crystal; symmetry; system; method; remark; result; measured
YSc2AlN4 (yttrium scandium aluminum nitride); C2/m; ε_biax = +2% in the (010) plane, all other strains zero; PBEsol; -; "hole mass (harmonic mean over directions) 0.396 m_e; energy relative to the unstrained cell 12.77 meV/atom; mean in-plane stress, positive in tension 8.831 GPa"; -
PbSnS2 (lead tin sulfide); Amm2; -; optB88-vdW; -; hole mass (harmonic mean over directions) 0.220 m_e; -
SnGeSTe; Pm; +3% axial strain in the [010] direction; vdW-DF-C09; -; hole mass (harmonic mean over directions) 0.229 m_e; -
Mg2PbZn2Te5 (magnesium lead zinc telluride); R3m; -; r²SCAN; -; hole mass (harmonic mean over directions) 0.882 m_e; -
C7H4Cl2O; P21; +3% biaxial strain in the (001) plane, other dimensions held; r2SCAN+D4; doubtful; hole mass (harmonic mean over directions) 3.582 m_e; -
K2InBiCl6 (potassium indium bismuth chloride); R3; -; PBEsol; -; hole mass (harmonic mean over directions) 0.401 m_e; -
MnTiHfSr3O9; P3m1; constrained to the Ba3HfTiMnO9 lattice; mBJ; -; "hole mass (harmonic mean over directions) 1.524 m_e; largest spin moment on one atom 2.537 μB"; -
chalcopyrite silver aluminum disulfide; -; applied [110]–[001] shear of +1.5%; PBEsol; -; "hole mass (harmonic mean over directions) 0.695 m_e; energy relative to the unstrained cell 0.373 meV/atom; shear stress 0.380 GPa"; -
zinc telluride; -; applied [110]–[001] shear of +1.12%; PBEsol; -; "hole mass (harmonic mean over directions) 0.184 m_e; energy relative to the unstrained cell 0.349 meV/atom; shear stress 0.358 GPa"; unstrained ZnTe (zincblende, F-43m): hole mass 0.65 m_e (300 K)
PbHg2SeTe2; Cm; -; OFR2; -; hole mass (harmonic mean over directions) 0.670 m_e; -
LiAgAlInS4; I-4; +1.5% shear strain between [001] and [100]; PBEsol; doubtful; hole mass (harmonic mean over directions) 0.799 m_e; -
ZnSnSSe; P3m1; biaxially strained by +2% in the (0001) plane; LAK; -; hole mass (harmonic mean over directions) 0.438 m_e; -
Zn2SiO4; I-42d; -3% uniaxial strain along [001], other dimensions held; LDA; doubtful; hole mass (harmonic mean over directions) 2.781 m_e; -
2H-molybdenum ditelluride; P63/mmc; ε_biax = +1.5% in the (11-20) plane, all other strains zero; vdW-DF3-opt2; -; hole mass (harmonic mean over directions) 1.355 m_e; -
BaLaO2Br; I4mm; -; revTPSS; -; hole mass (harmonic mean over directions) 2.992 m_e; -
C10H6Tl2F4N4; C2/m; -; PBEsol+D3(BJ); doubtful; hole mass (harmonic mean over directions) 2.430 m_e; -
Rb2MgCdF6 (rubidium magnesium cadmium fluoride); Fm-3m; biaxially strained by -2% in the (001) plane; PBEsol+D3; doubtful; hole mass (harmonic mean over directions) 2.610 m_e; -
C16H8Br2As2O2; P21/c; -; LDA; doubtful: the cells may differ in a second way, such as a distortion that only some of them made, so their differences needn't come from the stated change; hole mass (harmonic mean over directions) 0.613 m_e; -
P3Cl14Br; I4/m; -; PBEsol; doubtful; hole mass (harmonic mean over directions) 2.772 m_e; -
Rb2MgBr2Cl2; I4/mmm; -; PBEsol; -; "hole mass (harmonic mean over directions) 1.819 m_e; shear modulus (Hill average) 9.78 GPa; Young's modulus (Hill average) 25.35 GPa; elastic constant C11 42.35 GPa; elastic constant C12 13.00 GPa"; -
cesium orthovanadate; Imm2; constrained to the Cs3TaO4 lattice; HLE17; doubtful; hole mass (harmonic mean over directions) 7.227 m_e; -
C2H2N4O12; P21/c; -; rVV10; -; hole mass (harmonic mean over directions) 3.669 m_e; -
C6Br4F8N2O6; P-1; -; r²SCAN; doubtful; hole mass (harmonic mean over directions) 3.747 m_e; -
BaAl2Zr2O8 (barium aluminum zirconium oxide); P-3; -; r²SCAN; -; "hole mass (harmonic mean over directions) 4.469 m_e; shear modulus (Hill average) 23.61 GPa; Young's modulus (Hill average) 63.86 GPa; elastic constant C11 113.4 GPa; elastic constant C12 58.10 GPa"; -